Computed values

Calculations on Hg4SSeTe6Zn4 (#8) with Stillinger-Weber (force field) yield a G_Hill of 18.30 GPa, an isotropic Young's modulus in the Voigt–Reuss–Hill (VRH) scheme of 48.99 GPa, a highest Γ-point phonon frequency of the simulation cell of 390.4 cm-1, an excess enthalpy over a mechanical mixture of R3m Zn2Hg2STe3 and R3m Zn2Hg2SeTe3 of -0.267 meV per atom, a VRH Poisson's ratio of 0.339 and a longitudinal sound velocity vl (polycrystalline) of 3.292 km s⁻¹.

With DFT-PBEsol, we obtain for a S dopant on a Se site (site 2 of 8) in Se8V9 (#1) (on 1 of 16 sublattice sites) a substitution energy E_sub of -0.74 eV.

With DFT-PBEsol, we obtain for a (010)-oriented Ca2Cl3O2 surface (#12) (6.0 Å thick film) a DOS within ~0.2 eV of EF of 0.674 states/eV per atom.

Calculations on Cd substituting for Mg in MgNi4P2 (P42/mnm) (1 in 4) with DFT-PBEsol yield a DOS within ~0.4 eV of EF of 0.527 states/eV per atom.

Calculations on neutral antisite Pd on the Ge sublattice in GePd3Sr2 (#166) (pure-element reservoirs, 24-atom supercell) with MACE-MPA-0 (machine-learned potential) yield a ΔEf of 0.19 eV.

Calculations on BaCu2Si (#194) with SG4 yield a DOS within ~0.2 eV of EF of 0.401 states/eV per atom.

Calculations on a Zr dopant on a Sc site (8-fold site) in AgPdPt2Sc4 (#166) (on 1 of 16 sublattice sites) with r2SCAN+SOC (remark: doubtful: it includes the strain energy of another functional's geometry) yield a substitution energy E_sub of 0.67 eV.

Calculations on CsCa2O6I (R3) with DFT-PBEsol yield a G_Hill of 28.63 GPa, an isotropic Young's modulus in the Voigt–Reuss–Hill (VRH) scheme of 75.81 GPa, an elastic stiffness c11 of 119.2 GPa, an elastic stiffness c12 of 52.28 GPa, an elastic stiffness c13 of 47.56 GPa and an elastic stiffness c33 of 113.5 GPa.

With AM05, we obtain for a Ta dopant on a vanadium site in BrCl5Rb2V (#107) (on 1 of 4 sublattice sites) a DOS within ~0.4 eV of EF of 0.358 states/eV per atom, a spin polarisation near the Fermi level of 95.39 %, a total spin magnetic moment of the cell of 3.999 Bohr magnetons and a maximum site-projected spin moment of 1.447 Bohr magnetons.

With DFT (r2SCAN), we obtain for Ag2SbS3 (Imm2) (remark: doubtful: the cell's symmetry or starting geometry may have kept it from a lower structure) a DOS within ~0.2 eV of EF of 0.215 states/eV per atom.

Calculations on F2GeIK (#11) with DFT-PBEsol yield a mass per unit volume of 3.360 g cm⁻³, an average distance from each atom to its closest neighbor of 2.233 Å, a unit-cell parameter a of 6.080 Å, a cell parameter along the b axis of 6.220 Å, a c-axis length of 7.417 Å and a conventional-cell β of 102.9 °.

Calculations on a (110)-oriented CoCrO4 surface (#63) (4.5 Å thick film) with DFT (r2SCAN) yield a γ_surf of 0.56 J/m².